rhombohedral Hg4CdSeTe4 in R3m; DFT (LDA) (remark: doubtful: it includes the strain energy of another functional's geometry); formation energy -0.18 eV per atom
trigonal ordered Cd0.375Zn0.625S in P3m1; TASK; calculated band gap 2.84 eV
tetragonal LaNiZnGe2 (lanthanum nickel zinc germanide) in I-4m2, using the LaPdZnGe2 cell parameters; DFT-r2SCAN; resistivity from phonons at 300 K (in the basal plane) 34.96 μΩ cm; resistivity from phonons at 300 K (along c) 47.50 μΩ cm; electron-phonon coupling constant λ 0.481; electrons' mean free path at 300 K 6.076 nm
La6Tl3In in Pmm2; DFT-PBEsol; density of states within about 0.4 eV of the Fermi level 1.036 states/eV per atom; highest zone-centre vibration of the computed cell 131.6 cm⁻¹; energy of mixing from La3In2 and La3Tl2 in the Immm structure 0.845 meV/atom